Within PBEsol, with HSE06's band energies, hexagonal AlTe (#194) is found to have a weighted hole mobility, the mobility times the density-of-states mass to the power 3/2 of 73 cm²/(V s) and a hole mobility in the basal plane, where the crystal is tetragonal, trigonal or hexagonal of 88 cm²/(V s).
hexagonal RbCsO₂ (#189) was studied in an optimally tuned hybrid (PBE-based), where its tuned share of exact exchange at short range equals 35.5 % and its spread of the Wannier function that it's tuned on equals 1.99 Å².
tetragonal BeMgTe₂ (#122) was studied in PBE0, where its volume equals 28 Å³ per atom.
tetragonal ZnCu₂Ni (#123) (start: r²SCAN) was studied in G0W0@r2SCAN, where its quasiparticle weight Z at the Fermi level by G0W0 from r2SCAN equals 0.66, its narrowing of the bands at the Fermi level by G0W0 from r2SCAN equals 23 % and its occupied bandwidth by G0W0 from r2SCAN equals 10.65 eV.
Within Boltzmann equation in the hybrid HSE06, tetragonal BiGa₂P (#122) is found to have a share of the lattice thermal conductivity that is tunnelling between modes at 300 K by the Boltzmann equation in HSE06 of 1.00 %, a ratio of the best direction's lattice thermal conductivity to the worst's at 300 K by the Boltzmann equation in HSE06 of 1.23, a lattice thermal conductivity in its worst direction at 300 K by the Boltzmann equation in HSE06 of 10.51 W/(m K), a mean width of the phonons, as a share of their frequency, in HSE06 at 300 K of 0.5 % and a mean lattice thermal conductivity at 300 K by the Boltzmann equation in HSE06 of 12.15 W/(m K).
Within r2SCAN, the (211) surface of PbPdF4 (I4/mcm) is found to have a surface energy of 0.4 J/m².
rhombohedral Nb₂Ti₂C₃ (#166) was studied in PBEsol, where its energy of formation equals -0.8 eV per atom.
orthorhombic AlLuSi (#63) was studied in the Boltzmann equation for a metal (r2SCAN, scaled by Ziman's formula, with PBEsol's spin-orbit correction), where its phonon-limited resistivity at 77 K by Ziman's formula in r2SCAN, with any correction for spin-orbit coupling equals 1.86 μΩ cm.
Within r2SCAN, tetragonal Os₂CeSi₂ (#139) is found to have a least Grüneisen parameter of a zone-centre line above 50 cm⁻¹ of 0.67, a highest zone-centre line's Grüneisen parameter of 0.81, a highest zone-centre line's slope with pressure of 2.12 cm⁻¹ per GPa, a highest vibration at Γ, without the longitudinal shift of 400 cm⁻¹, a highest Raman-active line's slope with pressure of 2.12 cm⁻¹ per GPa and a bulk modulus under hydrostatic pressure of 152 GPa.
Within r2SCAN, tetragonal Zn₂HgCaO₄ (#121) is found to have a calculated band gap of 1.0 eV.
tetragonal MoGaO₄ (#109) was studied in r2SCAN, with HSE06's ε∞, where its highest vibration at Γ, with the longitudinal shift equals 837 cm⁻¹.
YPd2Si (Pnma) was studied in r2SCAN, where its energy of formation equals -1.0 eV per atom.
Within HSE06, SrMg2Ga2N4 (Cm) is found to have a calculated band gap of 3.0 eV.
rhombohedral Sc₅N₄ (#166) was studied in r2SCAN, where its net moment equals 0.0 μB per atom.
Within PBEsol, pseudobrookite TiFe₂O₅ (temperature: 300, grain: 50) is found to have a share of the heat-carrying phonons' scattering that is by four-phonon collisions at 300 K by the Boltzmann equation in PBEsol of 9.9 % and a free path beyond which half of the heat is carried at 300 K by the Boltzmann equation in PBEsol of 58.1 nm.
orthorhombic WYN₂ (#62) was studied in r2SCAN+rVV10, where its free path beyond which half of the heat is carried at 300 K by the Boltzmann equation in r2SCAN equals 57.8 nm and its share of the heat-carrying phonons' scattering that is by four-phonon collisions at 300 K by the Boltzmann equation in r2SCAN equals 2.8 %.
Within r2SCAN+U, Mg5O2(AsO4)2 (P-1) is found to have a density of 3.54 g/cm³.
Within r2SCAN+rVV10, the (010) surface of AuGaSe2 (Cc) is found to have a surface energy of 0.5 J/m².
monoclinic Pd₅Te (#12) was studied in r2SCAN+rVV10, where its spin polarisation of the current, negative for the minority spin equals 0.00 %, its root-mean-square Fermi velocity equals 3.90 10⁵ m/s, its lowest plasma frequency of any direction equals 3.94 eV, its resistivity times mean free path equals 11.8 10⁻¹⁶ Ω m², its resistivity times mean free path, along the best axis equals 10.9 10⁻¹⁶ Ω m² and its resistivity times mean free path, along the worst axis equals 13.5 10⁻¹⁶ Ω m².
Within r2SCAN, at 300 K with vibrations, CuSb (P63/mmc) is found to have a volume at 300 K with vibrations by r2SCAN of 19.58 Å³ per atom.
Within r2SCAN, monoclinic CsPN₂ (#15) is found to have an energy of formation of -0.7 eV per atom.
Within r2SCAN, tetragonal Co₂FeMn (#123) is found to have a bulk modulus of 205 GPa.
Within G0W0 with spin-orbit coupling, tetragonal Mg₅TeSe₄ (#119) is found to have a calculated band gap of 3.7 eV.
Within r2SCAN+rVV10, triclinic TaSb₃O₇ (110) (#1) is found to have a surface energy of 0.5 J/m².
Within r2SCAN, cubic Cu₃Dy₃Sb₄ (#220) is found to have a volume of 22 Å³ per atom.
Within r2SCAN+rVV10, monoclinic SbSe₂ (311) (#12) is found to have a surface energy of 0.3 J/m².
Within r2SCAN+rVV10, monoclinic Ge₂SeS (#11) is found to have an energy of formation of -0.2 eV per atom.
Within HSE06, orthorhombic BiY₃O₇ (#63) is found to have a calculated least direct gap of 3.34 eV, a density of 6.48 g/cm³ and an energy above competing phases of 11 meV/atom.
AgCd2GaTe4 (I-42m) was studied in HSE06+D3, where its net moment equals 0.0 μB per atom.
Nb3Te (Pm-3n) was studied in r2SCAN, where its width of the hyperbolic range of photon energy equals 0.00 eV, its chroma C* equals 5, its lightness L* equals 83, its redness a* equals -2, its yellowness b* equals 5 and its least plasma energy over polarisations equals 4.58 eV.
Within r2SCAN+rVV10, monoclinic In₂Ag₂GeS₆ (#9) is found to have a net moment of 0.0 μB per atom.
hexagonal OsNa₂O₄ (#189) was studied in r2SCAN, on the structure from r2SCANh, of the electrons alone, at long wavelengths, where its refractive index in r2SCAN equals 2.141 and its birefringence in r2SCAN equals 0.493.